[r2SCAN+rVV10] CaHgPoTe [Pmmm, no. 47]: crystal density = 7.65 g/cm^3, decomposition energy (negative if stable) = 150 meV per atom, atomization energy per atom = 2.81 eV atom⁻¹, density of states at the Fermi level = 0.35 per eV per atom